First-principles data

## low-density amorphous structure of InGaZnO4 at 5.24 grams per cubic centimetre, O atom (bonded to 2 In and 1 Zn; 3.59 Å from the defect) at interstitial H (charge -1; as a hydroxyl; nearest metals In at 2.4 Å, In at 2.5 Å, Zn at 2.6 Å, Zn at 2.8 Å and Ga at 3.1 Å)
LAK on r²SCAN geometries results
remark: such values missed their lab check; a learned potential made the glass; metals trap two of the electrons, and in HSE06 such forms are almost never as stable as charge +1; includes a lasting rearrangement of the glass
quadrupole coupling C_Q of ¹⁷O: 5.65 MHz